With r²SCAN+rVV10, we obtain for an isolated slab with 10 metal-atom layers built from bulk ferroelectric Pca21 Hf0.5Zr0.5O2 in the (111) orientation (P_s along c, interleaved Hf and Zr atomic layers, H⁺(ads) on the negative surface and OH⁻(ads) on the positive, 1 each per 45 Å² cell) (remark: not checked against measurements) a mean metal–OH distance for OH bonded to 2 metal atoms at the positive polar face of 2.26 Å and an avg. Bader partial charge of OH (bound to 2 cations, positive polar surface) of -0.69 e.